Computed values

formula & symmetry & functional & remark & formation enthalpy [eV per atom] \\
\hline
AgIn$_{2}$LiSe$_{4}$ & Aem2 & GGA-PBEsol & - & -0.57 \\
2H-LiS$_{2}$Ta & - & GGA-PBEsol & - & -1.37 \\
InPd$_{2}$Pu$_{2}$ & P4/mbm & r²SCAN & not the ground state & -0.72 \\
CsF$_{6}$ScZn & P312 & PET-MAD-S 1.6+D3(BJ) (machine-learned potential) & - & -3.48 \\
CrHf$_{3}$N$_{6}$Ta$_{2}$ & P3m1 & GGA-PBEsol & - & -1.40 \\
Mg2Ge2P3As & Pm & HSE06 & - & -0.29 \\
BaCaFeO$_{6}$Sr & P4$_{2}$/mmc & HSE06 & doubtful: it includes the strain energy of another functional's geometry & -2.05 \\
BaBiK & F$\bar{4}$3m & LDA & - & -0.72 \\